{"formula": "C₁₂H₁₆FNO₄", "sg": "P1̄, #2", "xc": "r2SCAN with spin–orbit coupling", "r2SCAN gap with SOC [eV]": 3.83}
{"formula": "ZnSrBaAs₂", "sg": "Cmc2₁, #36", "xc": "r2SCAN with spin–orbit coupling", "r2SCAN gap with SOC [eV]": 0.82}
{"formula": "SnTl₂F₄", "sg": "P2₁/m, #11", "xc": "r2SCAN with spin–orbit coupling", "r2SCAN gap with SOC [eV]": 2.58}
{"formula": "C₁₉H₂₄N₄O₂", "sg": "P1, #1", "xc": "r2SCAN with spin–orbit coupling", "r2SCAN gap with SOC [eV]": 3.97}
{"formula": "CsLiSeO3·2H2O", "sg": "Cm", "xc": "r2SCAN with spin–orbit coupling", "r2SCAN gap with SOC [eV]": 4.96}
{"formula": "RhRbCs₂F₆", "sg": "Fm3̄m, #225", "xc": "r2SCAN with spin–orbit coupling", "r2SCAN gap with SOC [eV]": 2.69}
{"formula": "As₂TeSeI₂", "sg": "Pm, #6", "xc": "r2SCAN with spin–orbit coupling", "r2SCAN gap with SOC [eV]": 1.01}
{"formula": "C9H13ClN2O2", "sg": "P-1", "xc": "r2SCAN with spin–orbit coupling", "r2SCAN gap with SOC [eV]": 1.98}
{"formula": "Ga₂Ba₅Se₈", "sg": "Cmce, #64", "xc": "r2SCAN with spin–orbit coupling", "r2SCAN gap with SOC [eV]": 2.29}
{"formula": "C₁₄H₁₀ClN₃Pd", "sg": "C2/c, #15", "xc": "r2SCAN with spin–orbit coupling", "r2SCAN gap with SOC [eV]": 2.09}
{"formula": "TaSe₂ (tantalum diselenide)", "sg": "C2/m, #12", "xc": "r2SCAN with spin–orbit coupling", "r2SCAN gap with SOC [eV]": 0.30, "experiment": "TaSe2 (phase not stated): band gap 0 eV (a metal, no gap)"}
{"formula": "TlNa₅F₆", "sg": "C2/m, #12", "xc": "r2SCAN with spin–orbit coupling", "r2SCAN gap with SOC [eV]": 4.47}
{"formula": "FeSeS", "sg": "P2₁/c, #14", "xc": "r2SCAN with spin–orbit coupling", "r2SCAN gap with SOC [eV]": 1.02}
{"formula": "PdAg₂CaF₆", "sg": "C2/m, #12", "xc": "r2SCAN with spin–orbit coupling", "r2SCAN gap with SOC [eV]": 1.62}
{"formula": "PdC10N2H10Cl2", "sg": "P-1", "xc": "r2SCAN with spin–orbit coupling", "r2SCAN gap with SOC [eV]": 2.67}
{"formula": "thortveitite-type Mg2As2O7", "sg": "C2/m", "xc": "r2SCAN with spin–orbit coupling", "r2SCAN gap with SOC [eV]": 4.31}
{"formula": "ZnCs₂GeS₄", "sg": "Fddd, #70", "xc": "r2SCAN with spin–orbit coupling", "r2SCAN gap with SOC [eV]": 3.23}
{"formula": "Sb₂O₅C", "sg": "Cm, #8", "xc": "r2SCAN with spin–orbit coupling", "r2SCAN gap with SOC [eV]": 2.83}
{"formula": "Mg₃SrCl₈", "sg": "R3̄m, #166", "xc": "r2SCAN with spin–orbit coupling", "r2SCAN gap with SOC [eV]": 5.83}
{"formula": "AgBiO(SeO4)", "sg": "C2/c", "xc": "r2SCAN with spin–orbit coupling", "r2SCAN gap with SOC [eV]": 0.82}
{"formula": "CsKH₆TeO₁₀S", "sg": "P2₁/c, #14", "xc": "r2SCAN with spin–orbit coupling", "r2SCAN gap with SOC [eV]": 4.35}
{"formula": "YAsO₄ (yttrium arsenate)", "sg": "P2₁/c, #14", "xc": "r2SCAN with spin–orbit coupling", "r2SCAN gap with SOC [eV]": 4.92}
{"formula": "Cs2HgTl2Te2", "sg": "C2/m", "xc": "r2SCAN with spin–orbit coupling", "r2SCAN gap with SOC [eV]": 0.69}
{"formula": "C2HCl5", "sg": "P21/c", "xc": "r2SCAN with spin–orbit coupling", "r2SCAN gap with SOC [eV]": 5.00}
{"formula": "Zn₂CaSrAs₃", "sg": "C2/m, #12", "xc": "r2SCAN with spin–orbit coupling", "r2SCAN gap with SOC [eV]": 0.49}
{"formula": "ZnLuRbO₃", "sg": "Cmcm, #63", "xc": "r2SCAN with spin–orbit coupling", "r2SCAN gap with SOC [eV]": 3.13}
{"formula": "Pa₂PbNa₂O₇", "sg": "Imm2, #44", "xc": "r2SCAN with spin–orbit coupling", "r2SCAN gap with SOC [eV]": 2.82}
{"formula": "C9H10N2", "sg": "P21", "xc": "r2SCAN with spin–orbit coupling", "r2SCAN gap with SOC [eV]": 4.18}
{"formula": "K₃ICl₂", "sg": "P3̄m1, #164", "xc": "r2SCAN with spin–orbit coupling", "r2SCAN gap with SOC [eV]": 4.01}
{"formula": "MgCa₂PoO₆", "sg": "P2₁/c, #14", "xc": "r2SCAN with spin–orbit coupling", "r2SCAN gap with SOC [eV]": 2.32}
{"formula": "C₂₅H₃₁O₂Rh", "sg": "P1, #1", "xc": "r2SCAN with spin–orbit coupling", "r2SCAN gap with SOC [eV]": 2.31}
{"formula": "TaAsO₄", "sg": "P1̄, #2", "xc": "r2SCAN with spin–orbit coupling", "r2SCAN gap with SOC [eV]": 3.06}